DFT results

We ran HSE06 on NbMoO4 (space group I-4m2) and found that its N(E) within ~0.2 eV of E$_F$ is 0.205 states/eV per atom.

We ran HSE06 on MoCr$_6$V$_5$Ge$_4$ (space group C2) and found that its computed band gap E$_g$ is 0.00 eV.

We ran PBEsol on a neutral Ta vacancy in TaPO5 (space group P4/nmm) (28-atom cell) and found that its total magnetization of the cell is 5 μB.

When Ni$_2$Fe (space group I4$_1$/amd) is calculated with EAM (force field), the Voigt–Reuss–Hill shear modulus is 154.3 GPa, the isotropic Young's modulus in the Voigt–Reuss–Hill (VRH) scheme is 393.2 GPa, the elastic stiffness c11 is 414.2 GPa, the elastic stiffness c12 is 265.5 GPa, the elastic stiffness c13 is 225.8 GPa and the elastic stiffness c33 is 368.3 GPa.

We ran PBEsol on Mg4NiO5 (space group C2/m) and found that its mean atomic volume is 9.2 Å³/atom.

We ran HISS on BaAl2Ga2O7 (space group P63/m) and found that its mean atomic volume is 12.0 Å³/atom.

When the (100) surface of ordered Hf$_{0.5}$Zr$_{0.5}$AsS (space group Imm2) (thickness t = 7.1 Å) is calculated with r2SCAN+SOC (remark: doubtful: it includes the strain energy of another functional's geometry), the γ$_{surf}$ is 1.36 J/m^2.

When the (10$\bar{1}$0) surface of AlCu$_5$ (space group P$\bar{6}$2m) (thickness t = 15.3 Å) is calculated with r2SCAN+D4, the N(E) within ~0.2 eV of E$_F$ is 0.332 states/eV per atom.

When ordered Hf$_{1.5}$Ti$_{0.5}$MoC$_2$N (space group C2) is calculated with r²SCAN, the mean atomic volume is 11.2 Å³/atom.

When a neutral antimony monovacancy (site 4 of 4) in ordered InP$_{0.125}$As$_{0.375}$Sb$_{0.5}$ (space group Pm) (relative to the pure elements, supercell of 32 atoms) is calculated with HSE06 (remark: doubtful: it includes the strain energy of another functional's geometry), the defect formation energy is 2.61 eV.

When a 2D slab of 2H-SnS$_2$ (N = 2 layers) is calculated with HSE06@PBE, the computed band gap E$_g$ is 2.38 eV. In the lab, SnS2 (P-3m1) shows a band gap of 2.27 eV (monolayer).

We ran SevenNet-l3i5 (machine-learned potential) on a neutral lanthanum monovacancy in Fe$_9$YLa$_2$ (space group R$\bar{3}$m) (relative to the pure elements, supercell of 36 atoms) and found that its defect formation energy is 1.16 eV.

When the (110) surface of RhCoZnSn (space group F-43m) (6.4 Å film) is calculated with HSE06 (remark: doubtful), the spin polarization near the Fermi level is 22.08 %.

We ran vdW-DF3-opt1 on a neutral platinum monovacancy (site 5 of 5) in Sn$_3$Pt$_{12}$Sc (space group P4/mmm) (relative to the pure elements, supercell of 32 atoms) (remark: doubtful: it includes the strain energy of another functional's geometry) and found that its defect formation energy is 0.64 eV.

When a neutral manganese antisite on the hafnium site in Pd$_9$MnHf$_2$ (space group P4/mmm) (supercell size: 24 atoms) is calculated with r²SCAN, the N(E) within ~0.4 eV of E$_F$ is 0.619 states/eV per atom, the spin polarization near the Fermi level is 0.72 %, the total magnetization of the cell is 13.67 μB and the highest spin moment of any atom is 4.343 μB.

When a copper substitutional on manganese in InMnV$_6$ (space group Pm$\bar{3}$) (substituted fraction x = 1/4) is calculated with HSE06, the substitution energy is -1.54 eV.